- amorphous InGaZnO4 (cooled at 270 K/ps), hydroxyl's H at interstitial H (charge +1): HSE06 on r²SCAN geometries (remark: such values missed their lab check, which had only other elements; a learned potential made the glass; some sites include a lasting rearrangement of the glass) absolute ²H quadrupole coupling constant C_Q, averaged over 32 sites 0.247 MHz, lowest absolute value of C_Q(²H) across 32 sites 0.129 MHz, highest absolute value of C_Q(²H) across 32 sites 0.309 MHz, 1σ scatter of absolute ²H C_Q values over 32 sites 0.050 MHz, magnitude of the ²H NQCC C_Q, 6-site average for O–H groups bound through O to 2 In and 1 Zn 0.254 MHz, magnitude of the ²H NQCC C_Q, 4-site average for O–H groups bound through O to 1 In and 1 Ga 0.238 MHz
- bare W(110), reaction Hf(OtBu)4 → Hf(OtBu)3* + OtBu* (Hf(OtBu)4 = tetrakis(tert-butoxo)hafnium) at a full inhibitor layer of butanethiol (bound by BuSH → C4H9* + S* + ½ H2; 2.7 per nm²), 1.48 nm² cell, gas at 10 Pa: transition-state theory on rev-vdW-DF2//r²SCAN+rVV10 (remark: not checked against measurements; the inhibitors move aside, over an unknown barrier; the product can fall back, so it assumes a further step that takes 1 s; with estimated vibrations) log10(net TOF / s⁻¹) at 150 °C, without competing reactions -38.5, log10(net TOF / s⁻¹) at 250 °C, without competing reactions -34.9, log10(net TOF / s⁻¹) at 350 °C, without competing reactions -32.7
- clean (110)-oriented RuAl surface, O atom (bonded to C; one of 3 alike) of intact adsorbed Mo(CO)6, θ = 1.00 nm⁻²: RPBE ΔSCF on r²SCAN+rVV10 geometries (remark: its lab check passed, but had no case like this; at best metastable, as a reacted form is lower; a charge-transfer final state, so the main line may lie higher) oxygen 1s electron binding energy below the Fermi level after calibration against a single experimental peak 532.47 eV
- gas-phase reaction Ga(SiH3)Cl2 → Ga(SiH3)Cl + Cl: a collision-limit estimate on PBE0-D3(BJ) (remark: not checked against measurements) log10 of the upper limit to the high-pressure-limit rate constant (s⁻¹) at 200 °C -28.6, log10 of the upper limit to the high-pressure-limit rate constant (s⁻¹) at 300 °C -20.7, log10 of the upper limit to the high-pressure-limit rate constant (s⁻¹) at 400 °C -15.1